SevenNet-0 (machine-learned potential) run on Co3Si (Fm-3m), neutral Si-on-Co antisite (next to 8 Co), 32-atom cell, Co-rich finished: formation energy E_f = -0.44 eV
GGA-PBEsol run on La2Pt8P (No. 8), neutral antisite La on the Pt sublattice (site 2 of 5), 33-atom cell, from the pure elements finished: formation energy E_f = 2.33 eV
MACE-MPA-0 (machine-learned potential) run on InGa3Sb4 (No. 160), neutral Ga monovacancy (site 6 of 6), 48-atom cell, from the pure elements finished: formation energy E_f = 1.40 eV
AM05 run on Sr3Pd3Si (No. 2), neutral Pd monovacancy (next to 3 Si), 28-atom cell, from the pure elements (remark: doubtful: it includes the strain energy of another functional's geometry) finished: formation energy E_f = 2.12 eV
DFT-LDA run on Ag7Al (P-1), neutral Ag vacancy (site 3 of 4), 24-atom cell, Ag-rich (remark: doubtful: it includes the strain energy of another functional's geometry) finished: formation energy E_f = 1.19 eV
HSE run on NiSiO3 (C2/c), neutral O vacancy (site 1 of 3), 40-atom cell, from the pure elements (remark: doubtful: the run may have ended in a false, metastable or unconverged electronic or spin state) finished: formation energy E_f = 5.72 eV
OFR2 run on RuIr7 (No. 225), neutral antisite Ru on the Ir sublattice (next to 12 Ir), 32-atom cell, Ir-rich (remark: doubtful: it includes the strain energy of another functional's geometry) finished: formation energy E_f = -0.08 eV
GGA-PBEsol run on CdZnSSe (No. 156), neutral antisite Zn on the Cd sublattice (next to 4 Se), 48-atom cell, from the pure elements finished: formation energy E_f = -0.36 eV
GGA-PBEsol run on La2AuZnSi2 (No. 187), neutral La monovacancy, 24-atom cell, from the pure elements finished: formation energy E_f = 3.88 eV
HSE run on AlVO4 (aluminum vanadate) (No. 13), neutral O monovacancy (next to 1 Al and 2 V), 24-atom cell, from the pure elements finished: formation energy E_f = 2.52 eV
OFR2 run on LiLuNiGe (No. 216), neutral Li monovacancy, 32-atom cell, from the pure elements (remark: doubtful: it includes the strain energy of another functional's geometry) finished: formation energy E_f = -0.04 eV
r2SCAN+D3(BJ) run on In3AlAs4 (Amm2), neutral In vacancy (site 2 of 2), 32-atom cell, from the pure elements finished: formation energy E_f = 3.80 eV
SOGGA run on Cd3Hg2SeTe4 (No. 160), neutral Cd monovacancy (next to 1 Se and 3 Te), 40-atom cell, from the pure elements (remark: doubtful: it includes the strain energy of another functional's geometry) finished: formation energy E_f = 2.50 eV
GGA-PBEsol run on KYIn2Cl6 (No. 146), neutral Cl monovacancy (site 1 of 2), 30-atom cell, from the pure elements finished: formation energy E_f = 3.97 eV
r2SCAN+SOC run on Sc2AuGa3 (No. 156), neutral antisite Sc on the Au sublattice, 36-atom cell, from the pure elements (remark: doubtful: it includes the strain energy of another functional's geometry) finished: formation energy E_f = 2.61 eV
SevenNet-l3i5 (machine-learned potential) run on TiMo3Te8 (No. 25), neutral antisite Mo on the Te sublattice (site 4 of 4), 24-atom cell, from the pure elements (remark: doubtful: it includes the strain energy of another functional's geometry) finished: formation energy E_f = 2.98 eV